ScBr₂Cl in P1 by PET-OMat-S+D3(BJ) (machine-learned potential) (remark: without LO-TO splitting) => highest phonon wavenumber at q = 0 (without LO–TO splitting) 322 cm⁻¹
W2GaC in R3m by r2SCAN (remark: without LO-TO splitting) => highest phonon wavenumber at q = 0 (without LO–TO splitting) 678 cm⁻¹